Computed values

tetragonal Mn2FePtNi2 (110) in P4mm, no. 99, 5.8 Å slab by DFT (PBEsol) => net spin moment 2.05 Bohr magnetons per atom
monoclinic NaMnSi2O6 (110) in C2/c, no. 15, 12.6 Å slab by hybrid DFT (HSE06) => net spin moment 0.40 Bohr magnetons per atom
tetragonal CrMnAl (100) in I4mm, no. 107, 7.1 Å slab by MS1 (remark: doubtful) => net spin moment 0.75 Bohr magnetons per atom
LaVO3, (100)-oriented slab, ~8 Å thick, outermost O replaced by S by HSEsol => net spin moment 0.40 Bohr magnetons per atom
CeOBiS2 in P4/nmm, (100) surface, 8.1 Å film by vdW-DF2 => net spin moment 0.13 Bohr magnetons per atom
GdAl, (110)-oriented slab, ≈8-Å-thick layer by DFT (r2SCAN) => net spin moment 3.95 Bohr magnetons per atom
K2V2HF3Cl4 in Fmmm by DFT (PBEsol) => net spin moment 0.33 Bohr magnetons per atom
matlockite-type CeOCl (100), 4.0 Å slab by PBEsol+SOC => net spin moment 0.31 Bohr magnetons per atom
tetragonal Fe3Co2Pd in P4/mmm, no. 123 by DFT (PBEsol) => net spin moment 2.00 Bohr magnetons per atom
Co2Al5 in R-3m, (11-20) surface, 6.9 Å film by DFT (r2SCAN) => net spin moment 0.36 Bohr magnetons per atom
orthorhombic BaAg2VS4 in I222, no. 23 by LDA+SOC => net spin moment 0.13 Bohr magnetons per atom
monoclinic Al2V2O7 (001) in C2/c, no. 15, 4.8 Å slab by MGGAC => net spin moment 0.18 Bohr magnetons per atom
MoFe2Pt3 in P4/mmm by hybrid DFT (HSE06) => net spin moment 1.23 Bohr magnetons per atom
MnPt3Cu in Cmcm, (001) surface, 7.7 Å film by hybrid DFT (HSE06) (remark: not the ground state) => net spin moment 0.99 Bohr magnetons per atom
orthorhombic Ru2Rh2Co5 in Imm2, no. 44 by DFT (PBEsol) => net spin moment 0.56 Bohr magnetons per atom
tetragonal Ta2WMn (110) in P4/mmm, no. 123, 6.6 Å slab by TASK => net spin moment 0.49 Bohr magnetons per atom
Ti2CoCu in P4mm by DFT (PBEsol) => net spin moment 0.15 Bohr magnetons per atom
hexagonal PdNi5 (11-20) in P-6m2, no. 187, 3.8 Å slab by vdW-DF-C09 => net spin moment 0.67 Bohr magnetons per atom
orthorhombic FePt3Ni4 (010) in Immm, no. 71, 9.4 Å slab by DFT (r2SCAN) => net spin moment 0.99 Bohr magnetons per atom
tetragonal Co3Pd (100) in I4/mmm, no. 139, 3.6 Å slab by TM => net spin moment 1.53 Bohr magnetons per atom
monoclinic Co8Pt3 in C2/m, no. 12 by hybrid DFT (HSE06) (remark: doubtful: the cells may be in different spin or electronic states, so their differences needn't come from the stated change) => net spin moment 1.58 Bohr magnetons per atom
tetragonal PuCu2Si2 (100) in I4/mmm, no. 139, 5.9 Å slab by DFT (r2SCAN) (remark: not the ground state) => net spin moment 1.13 Bohr magnetons per atom
LiCeSn2 in Cmcm, (001) surface, 6.8 Å film by PBEsol+SOC (remark: doubtful: the run may have ended in a false, metastable or unconverged electronic or spin state) => net spin moment 0.11 Bohr magnetons per atom
double perovskite La2NiRuO6 (010), 8.5 Å slab by r²SCAN+rVV10 => net spin moment 0.40 Bohr magnetons per atom
orthorhombic ErCoSi2 in Cmcm, no. 63 by mBEEF => net spin moment 0.71 Bohr magnetons per atom
monoclinic GdBiO4 (001) in P21/c, no. 14, 3.9 Å slab by hybrid DFT (HSE06) => net spin moment 1.17 Bohr magnetons per atom
rhombohedral TaNb6Co6 (10-11) in R-3m, no. 166, 4.2 Å slab by DFT (PBEsol) => net spin moment 0.23 Bohr magnetons per atom
RbGdTe4 in P4/nbm by PBEsol+SOC => net spin moment 1.15 Bohr magnetons per atom
orthorhombic TiVO4 (110) in C2221, no. 20, 4.6 Å slab by WC => net spin moment 0.17 Bohr magnetons per atom
rhombohedral Ru3Rh3Co (11-20) in R3m, no. 160, 5.3 Å slab by SOGGA => net spin moment 0.40 Bohr magnetons per atom
monoclinic MnSnSe4 in P2/m, no. 10, free-standing 2D crystal, 2-layer by r²SCAN+rVV10 => net spin moment 0.50 Bohr magnetons per atom
TiAu3Zn2 in P4/mmm by DFT (LDA) => net spin moment 0.00 Bohr magnetons per atom